Calculated properties

crystal, symmetry, theory, density [g/cc], formation energy with respect to competing phases [meV/atom], cohesive energy (E_coh) [eV per atom], expt.
orthorhombic LaCrS3, "Pnma, no. 62", r2SCAN, 4.81, -21, 5.06, "LaCrS3 (monoclinic, P21/c): density = 4.22 g/cm³ (single crystal, X-ray density)"